DFT results

homogeneous gas reaction of RhCl(CO)2 with N2O yielding RhOCl(CO)2 and N2 by transfer of an oxygen atom / transition-state theory with Eckart tunneling on ωB97M-V//ωB97X-D3(BJ) (remark: this method missed its lab check on rates; needs a change of spin, so may be far slower) / log10 of the rate constant in cm³ molecule⁻¹ s⁻¹ (100 °C, singlet path, high-pressure limit): -28.7 / log10 of the rate constant in cm³ molecule⁻¹ s⁻¹ (200 °C, singlet path, high-pressure limit): -25.4 / log10 of the rate constant in cm³ molecule⁻¹ s⁻¹ (300 °C, singlet path, high-pressure limit): -23.2 / log10 of the rate constant in cm³ molecule⁻¹ s⁻¹ (400 °C, singlet path, high-pressure limit): -21.6
Ir in #225, impurity-diffusion jump of one zinc atom into a neighboring iridium vacancy, 2.72 Å jump with fractional vector 0, 0.5, 0.5 / LAK + a wind-force scattering model (remark: the same calculation in r2SCAN missed its lab check; its sign is often wrong in transition metals) / electron-wind coefficient K, the wind's effective charge times the resistivity (negative if pushed along the electron flow) (current along the jump): 29 μΩ cm
gas-phase dissociative ionization e⁻ + SiMe3(NC4H8) → SiMe3⁺ + NC4H8 + 2 e⁻, ligand: pyrrolidino / B2GP-PLYP-D3(BJ)//ωB97X-D3(BJ) (remark: not checked against measurements) / thermochemical threshold energy at 0 K: 10.21 eV
tetragonal α-cristobalite SiO2(101) slab covered by 2.4 OSi(CH3)3 and 2.4 OH per nm², etch step (*O)Si(CH3)3 + HCl(g) → (*O)SiCl(CH3)2 + CH4(g) (HCl replacing CH3), 1.63 nm² cell / ωB97M-V//r2SCAN+rVV10 (remark: r2SCAN+rVV10 missed its lab check on barriers) / activation barrier (from the adsorbed state): 1.87 eV / transition-state energy (relative to the separated reactants): 1.42 eV / reverse barrier (from the adsorbed products): 2.85 eV / overall barrier (largest rise from any state to a later one, desorption included): 1.87 eV
gaseous Fe(CO)3(PH3)⁺, doublet, cation of: tricarbonyl(phosphine)iron / PBE0-D3(BJ)//ωB97X-D3(BJ) (remark: a ground state's spin is unsure) / electronic energy of the quartet relative to the doublet: 0.09 eV
theta-TaN in P-6m2, F migration by the vacancy mechanism, path: the lowest for long-range travel within one plane, on N's site, paired with a vacancy of N / DFT (r2SCAN) (remark: a rival form or path lies close; a doubtful electronic state; not checked against measurements) / lowest principal value of the saddle's elastic dipole less the ground state's orientation average (positive if it expands the crystal): 0.5 eV / middle principal value of the saddle's elastic dipole less the ground state's orientation average (positive if it expands the crystal): 8.1 eV / highest principal value of the saddle's elastic dipole less the ground state's orientation average (positive if it expands the crystal): 11.8 eV
RuO2(110)-supported Co_3 cluster (bare support), lowest form found, unreacted with the surface / r2SCAN+rVV10 (remark: this method missed its lab check; rests on an intact structure that is metastable against reacting with the surface; the slab's magnetism may be an artefact; the reference is hcp Co, though this method puts fcc lower) / energy per atom relative to the bulk metal: 0.96 eV
polar orthorhombic (Pca21) Hf0.5Zr0.5O2 with Ge on 6.25% of the cation sites, stress-free, one quasi-random Hf15Zr15Ge2O64 cell / r2SCAN+rVV10 (remark: not checked against measurements; uncertain, as one strain is very soft) / Hill bulk modulus: 197 GPa / Hill shear modulus: 99 GPa
gaseous InHBr, name: bromohydridoindium / B2GP-PLYP-D3(BJ)//ωB97X-D3(BJ) (remark: not checked against measurements) / vertical ionization energy: 8.24 eV / adiabatic ionization energy: 7.24 eV / vertical electron affinity: 1.71 eV / adiabatic electron affinity: 2.22 eV / anion vertical detachment energy: 2.51 eV
isolated Sb⁰–Ir⁰ atom pair, lowest electronic state found, spin-unrestricted / scalar-relativistic r2SCAN (remark: spin-contaminated, so the true ground state's may differ) / net number of unpaired spins (0.6 Å apart): 0.00
bare Ru(0001) surface, reaction MoF6 → MoF5* + F*, 1.01 nm² cell / r2SCAN+rVV10 / Bader charge of the reacting Ru atom at the transition state: 0.07 e / Bader charge of the reacting Mo atom at the transition state: 2.32 e / Bader charge of the reacting F atom at the transition state: -0.66 e
rhombohedral LiNbO3 in #161, interstitial Cr atom (Cr_i) / r2SCAN with HSE06 band edges (remark: a lower state may be missing; the guest may have taken a host atom's site; a further charge may be stable) / highest stable charge: 6 e
gaseous Sn(OH) / PBE0-D3(BJ) / Sn-O distance (centre to ligand): 1.985 Å / intrinsic atomic orbital charge on the central Sn: 0.47 e / Bader charge on the central Sn: 0.65 e
the gas-phase dissociative ionization e⁻ + MgF(OH) → Mg(OH)⁺ + F + 2 e⁻ / PBE0-D3(BJ)//ωB97X-D3(BJ) (remark: not checked against measurements) / thermochemical threshold energy at 0 K: 13.33 eV
CH3CH2CH2_ads → CH3CH2CH_ads + H_ads step on the Ru/Si-terminated surface of CsCl-type RuSi(110) / r2SCAN+rVV10//rev-vdW-DF2 (remark: the same calculation in rev-vdW-DF2 missed its lab check) / activation barrier from the adsorbed reactant: 0.66 eV
fcc Ag, interstitial H diffusion, path: the lowest for long-range travel / DFT (r2SCAN) / migration barrier: 0.16 eV
interstitial O in amorphous Ga2O3, at a site where it rests at charge 0 as a peroxide ion, with O bonded to Ga at 1.93 Å, Ga at 1.95 Å, and O bonded to Ga at 1.93 Å / hybrid DFT (HSE06) (remark: a learned potential made the glass; not checked against measurements, and a related check on crystals missed; one site in one model) / transition level above valence band (0/-2): 2.42 eV
Cl-modified (100) Si (2×1 reconstruction, starting termination of 1 OH + 1 H per dimer, OH on one side of the row only, 0.8 Cl-for-OH substitutions per nm²), recoil ejection of Cl from the surface, kick along the outward normal to the Cl atom, which has 1 Cl-Si bond to the surface and lies 0.14 Å below the highest atom, 1.18 nm² cell at 0 K / RPBE on r2SCAN geometries (remark: the same calculation in r2SCAN missed its lab check on differences between elements' cohesive energies) / frozen-atom removal energy (to take neutral Cl far away with every atom frozen): 3.93 eV
*MoO2Cl2 → *MoOCl2 + *O on NH*-precovered Mo(110), 7.1 NH* nm⁻², 1.12 nm² cell / harmonic transition-state theory on r2SCAN+rVV10//rev-vdW-DF2 (remark: the same calculation in rev-vdW-DF2 missed its lab check on clean surfaces' barriers; the layer rearranges into a higher form than its reference, and a lower one may exist; an adsorbed state may be short-lived; it may split as it lands; the layer has a lower arrangement that the search missed; the search may have missed a lower arrangement of the layer; may be too fast, as any rise to the separated fragments isn't counted) / log10 of the forward rate constant in s⁻¹ (200 °C): 7.9 / log10 of the forward rate constant in s⁻¹ (300 °C): 8.7 / log10 of the forward rate constant in s⁻¹ (400 °C): 9.3
rutile SnO2, vacancy–N complex (V_O–N_O), charge +2, spin 1/2, about C2v symmetry, nucleus: O with 3 Sn at 2.04 to 2.11 Å, 2.85 Å from the atom with the most spin, mean of 4 alike / r2SCAN on HSE06 geometries / quadrupole coupling eQVzz/h of ¹⁷O: 6.25 MHz / net spin on the atom (in its Voronoi cell): 0.017 electrons
bare Co(0001) surface, isopropoxodimethylaluminium adsorbed, 0.84 nm² cell, gas at 10 Pa / transition-state theory on r2SCAN+rVV10 / log10 of the equilibrium fractional coverage by the intact molecule, ignoring reactions (250 °C): 0.0
Al3Ti in #139, anti-site disordering, D022 structure, long-range order parameter 0.89, where 1 is ordered and 0 random / DFT (PBEsol) / typical distance from Ti to the nearest Ti: 3.81 Å / typical distance from Ti to the nearest Al: 2.70 Å / typical distance from Al to the nearest Al: 2.71 Å
SiH3SiH* → SiH3* + SiH* on Si-terminated RhSi(011) (MnP type, lattice parameters b < a < c) / harmonic transition-state theory on rev-vdW-DF2 (remark: this method missed its lab check on barriers) / log10 of the forward rate constant in s⁻¹ (200 °C): 6.8 / log10 of the forward rate constant in s⁻¹ (300 °C): 7.9 / log10 of the forward rate constant in s⁻¹ (400 °C): 8.6 / log10 of the backward rate constant in s⁻¹ (300 °C, per site at unit coverages): 4.2
tetragonal (P42/nmc) ZrO2 with Sr on 6.25% of the cation sites and compensating vacancies on 3.12% of the O sites, clamped to the polar phase's (001) plane at -2% biaxial strain, in its own lowest orientation, one quasi-random Zr30Sr2O62 cell / DFT (PBEsol) (remark: not checked against measurements) / mean optical permittivity: 5.45